compound; symmetry; observed; method; result
GaTa2N; P63/mmc; -; r2SCAN; "volumetric mass density 13.59 g cm⁻³; decomposition energy (negative if stable) 132 meV/atom; E_coh per atom 6.60 eV atom⁻¹; density of states at the Fermi energy 0.29 per eV per atom"
Mo4Li2O13; P-1; -; r2SCAN+U; "volumetric mass density 4.01 g cm⁻³; decomposition energy (negative if stable) 11 meV/atom"
Sn3CuHf5; P63/mcm; -; r2SCAN; "volumetric mass density 11.92 g cm⁻³; decomposition energy (negative if stable) -15 meV/atom; E_coh per atom 5.50 eV atom⁻¹; density of states at the Fermi energy 0.75 per eV per atom"
AlZnPd2La; P4/nmm; -; r2SCAN; "volumetric mass density 7.53 g cm⁻³; decomposition energy (negative if stable) 12 meV/atom; E_coh per atom 4.23 eV atom⁻¹; density of states at the Fermi energy 0.57 per eV per atom"
CaMg2P2O8; P-3; -; r2SCAN; "volumetric mass density 2.66 g cm⁻³; decomposition energy (negative if stable) 26 meV/atom; E_coh per atom 5.62 eV atom⁻¹"
Na4WO5; P-1; -; r2SCAN; "volumetric mass density 4.98 g cm⁻³; E_coh per atom 4.82 eV atom⁻¹"
BaGdZn2Ge2; P-3m1; -; r2SCAN; "volumetric mass density 6.61 g cm⁻³; decomposition energy (negative if stable) 17 meV/atom; E_coh per atom 3.45 eV atom⁻¹; density of states at the Fermi energy 0.35 per eV per atom"
NbCoO4; C2/m; -; BEEF-vdW; "volumetric mass density 4.90 g cm⁻³; decomposition energy (negative if stable) 46 meV/atom"
NiSi2; Fm-3m; density = 4.89 g/cm³ (cubic); r2SCAN; "volumetric mass density 4.89 g cm⁻³; decomposition energy (negative if stable) -30 meV/atom; E_coh per atom 5.01 eV atom⁻¹; density of states at the Fermi energy 0.27 per eV per atom"
CaGeTe2; Pm; -; r2SCAN; "volumetric mass density 4.89 g cm⁻³; decomposition energy (negative if stable) 46 meV/atom; E_coh per atom 3.58 eV atom⁻¹"
CrPb3S5; P63/mcm; -; r2SCAN; "volumetric mass density 7.01 g cm⁻³; decomposition energy (negative if stable) 130 meV/atom; E_coh per atom 3.56 eV atom⁻¹; density of states at the Fermi energy 0.06 per eV per atom"
Al7YN8; Cm; -; r2SCAN; "volumetric mass density 3.59 g cm⁻³; decomposition energy (negative if stable) 152 meV/atom; E_coh per atom 5.74 eV atom⁻¹"